Calculated properties

When a nanosheet of HfTi2Te6 is calculated with DFT (r2SCAN), the lattice constant a is 6.713 Å and the height between the outermost atoms is 3.420 Å.

We ran DFT (PBEsol) on the (10-10) surface of Sc2Au4ZnGa (R-3m) (4.0 Å film) and found that its work function is 4.0 eV.

When D019 WIr3 is calculated with DFT (r2SCAN), the bulk modulus is 381 GPa.

We ran DFT (PBEsol) on CsCNSe (Pnma) and found that its formation energy is -0.3 eV/atom.